## Ba2Pd12Sn7 in P-3
r2SCAN results
per-atom electron population of the occupied Ba(5p) states: 5.9
normalized first moment of the occupied Ba 5p projected density of states about EF: -13.35 eV
per-atom electron population of the occupied Pd(4d) states: 9.4
normalized first moment of the occupied Pd 4d projected density of states about EF: -3.04 eV
per-atom electron population of the occupied Sn(5s) states: 1.5
normalized first moment of the occupied Sn 5s projected density of states about EF: -7.65 eV

## BaLa3(BO3)4 in R32
r2SCAN results
per-atom electron population of the occupied B(2p) states: 1.0
normalized first moment of the occupied B 2p projected density of states about EF: -3.95 eV
per-atom electron population of the occupied O(2p) states: 4.8
normalized first moment of the occupied O 2p projected density of states about EF: -2.39 eV

## Co2NiGa3 intermetallic in P-3m1
r2SCAN results
per-atom electron population of the occupied Ga(4p) states: 2.4
normalized first moment of the occupied Ga 4p projected density of states about EF: -4.83 eV

## LaPdGaN in P4/nmm
r2SCAN results
per-atom electron population of the occupied Ga(4s) states: 1.1
normalized first moment of the occupied Ga 4s projected density of states about EF: -6.53 eV
per-atom electron population of the occupied Ga(4p) states: 1.8
normalized first moment of the occupied Ga 4p projected density of states about EF: -3.19 eV
per-atom electron population of the occupied N(2p) states: 4.0
normalized first moment of the occupied N 2p projected density of states about EF: -3.24 eV

## HfNi15Sn4 intermetallic in P4/mmm
r2SCAN results
per-atom electron population of the occupied Sn(5p) states: 2.9
normalized first moment of the occupied Sn 5p projected density of states about EF: -4.53 eV

## scandium aluminum germanide (Sc3AlGe2) in Immm
r2SCAN results
per-atom electron population of the occupied Ge(4p) states: 3.3
normalized first moment of the occupied Ge 4p projected density of states about EF: -2.67 eV

## La3Ge2Si4 in C2/m
r2SCAN results
per-atom electron population of the occupied La(5d) states: 2.2
normalized first moment of the occupied La 5d projected density of states about EF: -2.55 eV
per-atom electron population of the occupied La(4f) states: 0.2
normalized first moment of the occupied La 4f projected density of states about EF: -1.35 eV
per-atom electron population of the occupied Ge(4s) states: 1.3
normalized first moment of the occupied Ge 4s projected density of states about EF: -9.01 eV

## CH2HgN5 in P21/c
r²SCAN+rVV10 results
per-atom electron population of the occupied Hg(5d) states: 9.9
centroid of the occupied Hg 5d PDOS (E_VBM = 0): -5.50 eV
per-atom electron population of the occupied C(2p) states: 2.0
centroid of the occupied C 2p PDOS (E_VBM = 0): -6.88 eV
per-atom electron population of the occupied N(2p) states: 3.6
centroid of the occupied N 2p PDOS (E_VBM = 0): -4.99 eV

## MoNi2Rh intermetallic in Pmmn
r2SCAN results
per-atom electron population of the occupied Mo(4d) states: 5.3
normalized first moment of the occupied Mo 4d projected density of states about EF: -3.36 eV
per-atom electron population of the occupied Ni(3d) states: 8.8
normalized first moment of the occupied Ni 3d projected density of states about EF: -2.19 eV
per-atom electron population of the occupied Rh(4d) states: 8.2
normalized first moment of the occupied Rh 4d projected density of states about EF: -3.54 eV

## iron palladium silicide (FePdSi) in P4/nmm
r2SCAN results
per-atom electron population of the occupied Fe(3d) states: 6.9
normalized first moment of the occupied Fe 3d projected density of states about EF: -2.77 eV
per-atom electron population of the occupied Pd(4d) states: 9.3
normalized first moment of the occupied Pd 4d projected density of states about EF: -4.08 eV
per-atom electron population of the occupied Si(3p) states: 3.0
normalized first moment of the occupied Si 3p projected density of states about EF: -4.60 eV

## niobium platinum silicide (Nb2PtSi2) in C2/m
r2SCAN results
per-atom electron population of the occupied Nb(4d) states: 4.4
normalized first moment of the occupied Nb 4d projected density of states about EF: -2.76 eV
per-atom electron population of the occupied Pt(5d) states: 8.9
normalized first moment of the occupied Pt 5d projected density of states about EF: -4.95 eV
per-atom electron population of the occupied Si(3p) states: 2.9
normalized first moment of the occupied Si 3p projected density of states about EF: -4.61 eV

## barium lanthanum palladium oxide (BaLa2PdO5) in P4/mbm
r2SCAN results
per-atom electron population of the occupied Pd(4d) states: 8.5
centroid of the occupied Pd 4d PDOS (E_VBM = 0): -2.19 eV
per-atom electron population of the occupied O(2p) states: 4.9
centroid of the occupied O 2p PDOS (E_VBM = 0): -2.30 eV